First-principles data

Q: What does HSE12s give for the (100) Mg4PtCu surface in I422 (6.4 Å film) (remark: doubtful: it includes the strain energy of another functional's geometry)?
A: The surface energy is 1.11 J/m².

Q: What does DFT-HSE06 give for the (100) Ni2ZrGe2 surface in I4/mmm (7.6 Å film) (remark: doubtful: it includes the strain energy of another functional's geometry)?
A: The surface energy is 2.09 J/m².

Q: What does DFT-PBEsol give for the (001) Ca2BN2F surface in Pnma (5.0 Å film)?
A: The surface energy is 1.20 J/m².

Task: estimate the vdW-DF2 result for the (110) W2Co3Pt4 surface in C2/m (10.3 Å film) (remark: doubtful: it includes the strain energy of another functional's geometry).
Answer: surface energy 1.97 J/m²

Task: estimate the HSE03 result for the (110) AgCu3 surface in P4/mmm (9.5 Å film) (remark: doubtful: it includes the strain energy of another functional's geometry).
Answer: surface energy 1.10 J/m²

Q: What does DFT-PBEsol give for the (11-20) surface of PdNiF6 in R-3 (7.4 Å film)?
A: The surface energy is 0.76 J/m².

Q: What does HISS+SOC give for the (100) Ta3Al2 surface in P4/mbm (6.9 Å film) (remark: doubtful: it includes the strain energy of another functional's geometry)?
A: The surface energy is 3.16 J/m².

Task: estimate the DFT-r2SCAN result for the (010) CaPtSi surface in Pnma (8.7 Å film).
Answer: surface energy 1.07 J/m²

Q: What does DFT-PBEsol give for the (010) In4AlP2Sb3 surface in Cm (4.4 Å film)?
A: The surface energy is 0.44 J/m².

Q: What does DFT-r2SCAN give for the (001) SrLaCo surface in Cmcm (3.9 Å film)?
A: The surface energy is 0.57 J/m².

Q: What does DFT-PBEsol give for the (11-20) AgBr3 surface in R-3m (12.5 Å film)?
A: The surface energy is 0.11 J/m².

Task: estimate the DFT-HSE06 result for the (101) Ti5GeSb2 surface in I4/mcm (9.2 Å film) (remark: doubtful: it includes the strain energy of another functional's geometry).
Answer: surface energy 1.58 J/m²

Q: What does DFT-r2SCAN give for the (10-10) NbIrIn surface in P-62m (6.7 Å film)?
A: The surface energy is 2.16 J/m².

Q: What does HSE12s+SOC give for the (110) fluorite-type PtSn2 surface (4.6 Å film) (remark: doubtful: it includes the strain energy of another functional's geometry)?
A: The surface energy is 0.80 J/m².

Task: estimate the DFT-r2SCAN result for the (010) SrInClBr2 surface in P21/m (11.8 Å film).
Answer: surface energy 0.21 J/m²

Task: estimate the HISS result for the (100) surface of Nb5W2 in I4/mmm (6.4 Å film) (remark: doubtful: it includes the strain energy of another functional's geometry).
Answer: surface energy 3.27 J/m²

Task: estimate the DFT-PBEsol result for the (010) Pd2Cu3Ga8 surface in Cmmm (12.3 Å film).
Answer: surface energy 1.23 J/m²

Q: What does SevenNet-0 (machine-learned potential) give for the (11-20) La3Pd2Ag surface in R-3c (11.5 Å film)?
A: The surface energy is 0.56 J/m².

Q: What does DFT-PBEsol give for the (100) Mg8Bi surface in I4/mmm (14.6 Å film)?
A: The surface energy is 0.75 J/m².

Q: What does BEEF-vdW give for the (100) surface of LaPd6Te2 in I4mm (4.1 Å film) (remark: doubtful: it includes the strain energy of another functional's geometry)?
A: The surface energy is 0.85 J/m².

Q: What does r2SCAN+D4 give for the (110) Cd2OSe surface in I-42d (7.9 Å film)?
A: The surface energy is 0.65 J/m².

Task: estimate the rMS-RPBEl result for the (110) V2Ir3Al surface in P4/mmm (7.9 Å film) (remark: doubtful: it includes the strain energy of another functional's geometry).
Answer: surface energy 2.97 J/m²

Q: What does optB88-vdW give for the (100) SrMg2Zn2 surface in I4/mmm (11.0 Å film) (remark: doubtful: it includes the strain energy of another functional's geometry)?
A: The surface energy is 0.80 J/m².

Q: What does DFT-PBEsol give for the (100) surface of FrAgF5 in C2/m (13.3 Å film)?
A: The surface energy is 0.08 J/m².

Task: estimate the mBEEF result for the (110) surface of Ti4RuAg in P4/mmm (4.2 Å film) (remark: doubtful: it includes the strain energy of another functional's geometry).
Answer: surface energy 1.98 J/m²

Q: What does N12 give for the (100) La2RhAl4Ge2 surface in I4/mmm (4.3 Å film) (remark: doubtful: it includes the strain energy of another functional's geometry)?
A: The surface energy is 1.38 J/m².

Task: estimate the EAM (force field) result for the (100) surface of MgZr3 in Pmmn (10.3 Å film).
Answer: surface energy 1.33 J/m²

Task: estimate the WC result for the (10-10) Ba2SrAu6 surface in P6/mmm (14.3 Å film) (remark: doubtful: it includes the strain energy of another functional's geometry).
Answer: surface energy 0.94 J/m²

Task: estimate the MACE-MPA-0 (machine-learned potential) result for the (110) surface of Ba2CaFeO6 in Fm-3m (11.5 Å film).
Answer: surface energy 1.20 J/m²

Q: What does DFT-r2SCAN give for the (110) surface of TaRu2Fe in Fm-3m (6.5 Å film)?
A: The surface energy is 2.77 J/m².

Task: estimate the DFT-HSE06 result for the (10-11) NiCu surface in R-3m (6.4 Å film) (remark: doubtful: it includes the strain energy of another functional's geometry).
Answer: surface energy 1.33 J/m²

Q: What does DFT (LDA) give for the (11-20) Ti4GaC2S surface in P-6m2 (4.7 Å film) (remark: doubtful: it includes the strain energy of another functional's geometry)?
A: The surface energy is 2.75 J/m².